Calculated properties

With r²SCAN, we obtain for Zr6MgSb2 (space group No. 189) a 4d orbital population per Zr atom (occupied states) of 3.2, an occupied Zr 4d band center relative to the Fermi level of -1.29 eV, a 5s orbital population per Sb atom (occupied states) of 1.5, an occupied Sb 5s band center relative to the Fermi level of -10.07 eV, a 5p orbital population per Sb atom (occupied states) of 3.7 and an occupied Sb 5p band center relative to the Fermi level of -3.44 eV.